Calculations on Sn(V) in TaVO5 (No. 62) (1 in 4) with DFT-r2SCAN (remark: doubtful: the moment doesn't fit the electron count, so bands are partly filled on this k-mesh) yield a total magnetic moment per cell of 0.500 μ_B and a maximum atom-resolved spin moment of 0.177 μ_B. With DFT-PBEsol, we obtain for Mg8In6AlCd (I4/mmm) a mean atomic volume of 21.8 Å³ per atom.